According to r2SCAN, Y3GaO6 in Cmc2_1 (remark: signs depend on the cell's orientation) has a piezoelectric strain coefficient d15 of 5.6 pC/N, a piezoelectric strain coefficient d24 of 3.2 pC/N, a piezoelectric strain coefficient d31 of -0.2 pC/N, a piezoelectric strain coefficient d32 of -1.3 pC/N and a piezoelectric strain coefficient d33 of 1.1 pC/N.
According to r2SCAN, P2Te2O9 in Cc (remark: signs depend on the cell's orientation) has a piezoelectric strain coefficient d11 of -0.7 pC/N, a piezoelectric strain coefficient d12 of 1.7 pC/N, a piezoelectric strain coefficient d13 of 3.0 pC/N, a piezoelectric strain coefficient d15 of 0.8 pC/N, a piezoelectric strain coefficient d24 of -1.7 pC/N and a piezoelectric strain coefficient d26 of -1.9 pC/N.
According to r2SCAN+rVV10 and r2SCAN, Ba4Bi2O in I4mm (remark: signs depend on the cell's orientation) has a piezoelectric strain coefficient d15 of 7.1 pC/N, a piezoelectric strain coefficient d31 of -4.1 pC/N and a piezoelectric strain coefficient d33 of 17.3 pC/N.
At the r2SCAN level, Ag3VS4 in Pmn2_1 (remark: signs depend on the cell's orientation) shows a piezoelectric strain coefficient d15 of 13.6 pC/N, a piezoelectric strain coefficient d24 of 22.2 pC/N, a piezoelectric strain coefficient d31 of 10.1 pC/N, a piezoelectric strain coefficient d32 of 8.3 pC/N and a piezoelectric strain coefficient d33 of -13.7 pC/N.
According to r2SCAN, AgMg2InS4 in Cm (remark: signs depend on the cell's orientation) has a piezoelectric strain coefficient d31 of 8.7 pC/N, a piezoelectric strain coefficient d32 of -2.3 pC/N, a piezoelectric strain coefficient d33 of -4.1 pC/N and a piezoelectric strain coefficient d35 of 3.1 pC/N.
At the r2SCAN+rVV10 and r2SCAN level, wurtzite InP in P63mc (remark: signs depend on the cell's orientation) shows a piezoelectric strain coefficient d15 of -2.5 pC/N, a piezoelectric strain coefficient d31 of -0.8 pC/N and a piezoelectric strain coefficient d33 of 1.0 pC/N.
At the r2SCAN level, ordered CuGaSe0.5S1.5 in C2 (remark: signs depend on the cell's orientation) shows a piezoelectric strain coefficient d34 of 1.2 pC/N and a piezoelectric strain coefficient d36 of 0.2 pC/N.
According to r2SCAN+rVV10 and r2SCAN, InGaAlSb3 in Imm2 (remark: signs depend on the cell's orientation) has a piezoelectric strain coefficient d15 of -3.9 pC/N, a piezoelectric strain coefficient d24 of 3.4 pC/N, a piezoelectric strain coefficient d31 of -1.8 pC/N, a piezoelectric strain coefficient d32 of 1.8 pC/N and a piezoelectric strain coefficient d33 of 0.0 pC/N.
According to r2SCAN, Ag2AlBS4 in I-4 (remark: signs depend on the cell's orientation) has a piezoelectric strain coefficient d14 of 17.4 pC/N, a piezoelectric strain coefficient d15 of -3.4 pC/N, a piezoelectric strain coefficient d31 of -3.2 pC/N and a piezoelectric strain coefficient d36 of 1.0 pC/N.
At the r2SCAN level, Ag2MgSnS4 in P-42m (remark: signs depend on the cell's orientation) shows a piezoelectric strain coefficient d14 of -13.3 pC/N and a piezoelectric strain coefficient d36 of -12.0 pC/N.
According to r2SCAN, SrLaTa2O3N3 in P1 (remark: signs depend on the cell's orientation) has a piezoelectric strain coefficient d21 of 7.7 pC/N, a piezoelectric strain coefficient d22 of 10.6 pC/N, a piezoelectric strain coefficient d23 of -16.2 pC/N, a piezoelectric strain coefficient d24 of 14.1 pC/N, a piezoelectric strain coefficient d25 of 2.6 pC/N and a piezoelectric strain coefficient d26 of 21.2 pC/N.
According to r2SCAN+U and HSE06, BaSr2Mn2Si4O14 in C2 (remark: signs depend on the cell's orientation) has a piezoelectric strain coefficient d34 of 1.9 pC/N and a piezoelectric strain coefficient d36 of -26.6 pC/N.
At the r2SCAN+rVV10 and r2SCAN level, CuIn3Se5 in P1 (remark: signs depend on the cell's orientation) shows a piezoelectric strain coefficient d31 of 2.8 pC/N, a piezoelectric strain coefficient d32 of -0.3 pC/N, a piezoelectric strain coefficient d33 of -1.2 pC/N, a piezoelectric strain coefficient d34 of 3.6 pC/N, a piezoelectric strain coefficient d35 of -4.2 pC/N and a piezoelectric strain coefficient d36 of 7.1 pC/N.
At the r2SCAN level, AgAlSiO4 in I-4 (remark: signs depend on the cell's orientation) shows a piezoelectric strain coefficient d14 of -5.4 pC/N, a piezoelectric strain coefficient d15 of -2.4 pC/N, a piezoelectric strain coefficient d31 of -2.1 pC/N and a piezoelectric strain coefficient d36 of -6.1 pC/N.
At the r2SCAN level, Cu2C5NH4SCl in Pc (remark: signs depend on the cell's orientation) shows a piezoelectric strain coefficient d31 of -0.5 pC/N, a piezoelectric strain coefficient d32 of 0.7 pC/N, a piezoelectric strain coefficient d33 of 2.4 pC/N and a piezoelectric strain coefficient d35 of 6.5 pC/N.
According to r2SCAN, Ag3SbS4 in I-42m (remark: signs depend on the cell's orientation) has a piezoelectric strain coefficient d14 of -28.1 pC/N and a piezoelectric strain coefficient d36 of -12.8 pC/N.
According to r2SCAN+U and HSE06, FeV2Se4 in Cm (remark: signs depend on the cell's orientation) has a piezoelectric strain coefficient d11 of -4.2 pC/N, a piezoelectric strain coefficient d12 of -0.2 pC/N, a piezoelectric strain coefficient d13 of 0.6 pC/N, a piezoelectric strain coefficient d14 of 2.5 pC/N, a piezoelectric strain coefficient d15 of -7.0 pC/N and a piezoelectric strain coefficient d16 of -9.2 pC/N.
According to r2SCAN and HSE06, BaVS3 in Cc (remark: signs depend on the cell's orientation) has a piezoelectric strain coefficient d31 of 3.0 pC/N, a piezoelectric strain coefficient d32 of 1.6 pC/N, a piezoelectric strain coefficient d33 of -4.2 pC/N and a piezoelectric strain coefficient d35 of 5.0 pC/N.
According to r2SCAN+rVV10 and r2SCAN, SiP2Se6 in R3 (remark: signs depend on the cell's orientation) has a piezoelectric strain coefficient d11 of 0.1 pC/N, a piezoelectric strain coefficient d14 of -4.6 pC/N, a piezoelectric strain coefficient d15 of 5.5 pC/N, a piezoelectric strain coefficient d22 of -2.2 pC/N, a piezoelectric strain coefficient d31 of -0.1 pC/N and a piezoelectric strain coefficient d33 of 0.5 pC/N.
According to r2SCAN+rVV10 and r2SCAN, Ga2Se3 in I4_1md (remark: signs depend on the cell's orientation) has a piezoelectric strain coefficient d15 of -3.6 pC/N, a piezoelectric strain coefficient d31 of -1.2 pC/N and a piezoelectric strain coefficient d33 of 1.1 pC/N.
According to r2SCAN, BiCd2O2(AsO4) in Cmc2_1 (remark: signs depend on the cell's orientation) has a piezoelectric strain coefficient d15 of -0.1 pC/N, a piezoelectric strain coefficient d24 of 14.1 pC/N, a piezoelectric strain coefficient d31 of -1.7 pC/N, a piezoelectric strain coefficient d32 of -14.0 pC/N and a piezoelectric strain coefficient d33 of 4.7 pC/N.
At the r2SCAN+rVV10 and r2SCAN level, Al2Se3 in Cc (remark: signs depend on the cell's orientation) shows a piezoelectric strain coefficient d31 of -0.3 pC/N, a piezoelectric strain coefficient d32 of 0.4 pC/N, a piezoelectric strain coefficient d33 of 0.0 pC/N and a piezoelectric strain coefficient d35 of 0.7 pC/N.
At the r2SCAN level, BaNiC2 in Amm2 (remark: signs depend on the cell's orientation) shows a piezoelectric strain coefficient d15 of -0.7 pC/N, a piezoelectric strain coefficient d24 of -0.6 pC/N, a piezoelectric strain coefficient d31 of 2.7 pC/N, a piezoelectric strain coefficient d32 of 3.7 pC/N and a piezoelectric strain coefficient d33 of -3.6 pC/N.
At the r2SCAN level, Ca2ScAlSe5 in Cmc21 (remark: signs depend on the cell's orientation) shows a piezoelectric strain coefficient d15 of 9.8 pC/N, a piezoelectric strain coefficient d24 of 5.3 pC/N, a piezoelectric strain coefficient d31 of 2.1 pC/N, a piezoelectric strain coefficient d32 of -9.8 pC/N and a piezoelectric strain coefficient d33 of 21.5 pC/N.
According to r2SCAN+rVV10 and r2SCAN, BaSr2CaSb2O in I4mm (remark: signs depend on the cell's orientation) has a piezoelectric strain coefficient d15 of 16.1 pC/N, a piezoelectric strain coefficient d31 of 6.8 pC/N and a piezoelectric strain coefficient d33 of -26.8 pC/N.
According to PBEsol+U, MnCrV4O12 in P1 (remark: signs depend on the cell's orientation) has a piezoelectric strain coefficient d11 of 2.2 pC/N, a piezoelectric strain coefficient d12 of 3.3 pC/N, a piezoelectric strain coefficient d13 of -4.9 pC/N, a piezoelectric strain coefficient d14 of -1.4 pC/N, a piezoelectric strain coefficient d15 of 8.5 pC/N and a piezoelectric strain coefficient d16 of -14.8 pC/N.
At the r2SCAN+rVV10 and r2SCAN level, AgAlTe2 in Pmn21 (remark: signs depend on the cell's orientation) shows a piezoelectric strain coefficient d15 of 5.6 pC/N, a piezoelectric strain coefficient d24 of 5.7 pC/N, a piezoelectric strain coefficient d31 of 0.2 pC/N, a piezoelectric strain coefficient d32 of 0.9 pC/N and a piezoelectric strain coefficient d33 of -0.3 pC/N.
According to r2SCAN+rVV10 and r2SCAN, TeSe3O in P1 (remark: signs depend on the cell's orientation) has a piezoelectric strain coefficient d31 of -5.9 pC/N, a piezoelectric strain coefficient d32 of 2.0 pC/N, a piezoelectric strain coefficient d33 of 8.8 pC/N, a piezoelectric strain coefficient d34 of 20.6 pC/N, a piezoelectric strain coefficient d35 of -4.0 pC/N and a piezoelectric strain coefficient d36 of -3.1 pC/N.
According to r2SCAN+U and HSE06, YBi2MnO6 in P1 (remark: signs depend on the cell's orientation) has a piezoelectric strain coefficient d21 of 7.6 pC/N, a piezoelectric strain coefficient d22 of 14.8 pC/N, a piezoelectric strain coefficient d23 of -8.9 pC/N, a piezoelectric strain coefficient d24 of 2.0 pC/N, a piezoelectric strain coefficient d25 of 10.2 pC/N and a piezoelectric strain coefficient d26 of -17.5 pC/N.
According to r2SCAN, CuBe2GaS4 in I-42m (remark: signs depend on the cell's orientation) has a piezoelectric strain coefficient d14 of -2.0 pC/N and a piezoelectric strain coefficient d36 of -0.7 pC/N.
According to r2SCAN, ZnIn2TiO6 in R3 (remark: signs depend on the cell's orientation) has a piezoelectric strain coefficient d11 of -8.1 pC/N, a piezoelectric strain coefficient d14 of 17.1 pC/N, a piezoelectric strain coefficient d15 of 30.8 pC/N, a piezoelectric strain coefficient d22 of 6.6 pC/N, a piezoelectric strain coefficient d31 of 3.6 pC/N and a piezoelectric strain coefficient d33 of 19.6 pC/N.
At the r2SCAN level, CaLaGa3OS6 in P2_1 (remark: signs depend on the cell's orientation) shows a piezoelectric strain coefficient d14 of 2.2 pC/N, a piezoelectric strain coefficient d16 of -1.6 pC/N, a piezoelectric strain coefficient d21 of -1.3 pC/N, a piezoelectric strain coefficient d22 of -0.1 pC/N, a piezoelectric strain coefficient d23 of -0.6 pC/N and a piezoelectric strain coefficient d25 of 5.2 pC/N.